Calculated properties

| Compound | Space group | System | Functional | Result |
|---|---|---|---|---|
| InGaS2 | R3m | sheet, 3 layers | PBE+D3(BJ) | mean distance to the nearest neighbour 2.446 Å; height between the outermost atoms 20.70 Å; mean spacing of the layers 7.880 Å |
| Ag6Au2BiPb6Sb | No. 38 | - | PET-OMat-S (machine-learned potential) | highest zone-centre vibration of the computed cell 130.3 cm⁻¹ |
| Ga2PSb | P-4m2 | - | DFT-LDA | computed gap between filled and empty levels 0.000 eV |
| 4H-SiC | P63mc | B substituting for Si (site 2 of 2), 1 in 16 | MACE-MPA-0 (machine-learned potential) | substitution energy 1.7 eV |
| SnGe4Te5 | R3m | - | rev-vdW-DF2 | computed widest gap near the Fermi level 0.519 eV; computed gap between filled and empty levels 0.519 eV |
| Ge4Si3Sn | No. 38 | V_Sn×, pure-element reservoirs, 32-atom supercell | PET-MAD-S 1.6 (machine-learned potential) | formation energy 2.3 eV |
| InN6Sc5 | No. 164 | Mn_Sc (site 3 of 3), 1-in-15 replacement | DFT (PBEsol) | lattice constant a 3.173 Å; lattice constant c 15.43 Å; mean distance from the doped site to its 6 nearest neighbours 2.154 Å; change in volume per atom -1.818 % |
| AgAuMg2 | No. 123 | - | DFT-LDA | density of states within about 0.4 eV of the Fermi level 0.279 states/eV per atom |